DFT results

formula; space group; functional; result
monoclinic Sc6Bi5Te; C2/m; r²SCAN+rVV10; DOS(EF) 0.26 per eV per atom
tetragonal ScZr2Ge2; P4/mbm; DFT (r2SCAN); "plasma frequency 2.36 eV; rms Fermi velocity ⟨v_F²⟩^(1/2) 2.83 ×10⁵ m/s; ρ0 × λ 26.0 ×10⁻¹⁶ Ω m²; lowest plasma frequency ωp 2.16 eV; largest principal value of ωp 2.72 eV; ρλ along the most favorable axis 19.7 ×10⁻¹⁶ Ω m²"
Au2Br3Cl; P-1; r²SCAN+rVV10; "shortest Au–Cl distance 2.29 Å; shortest Au–Br distance 2.40 Å"
trigonal NaFeGaH6; P312; DFT (r2SCAN); energy separation ΔE to the next valence band 0.01 eV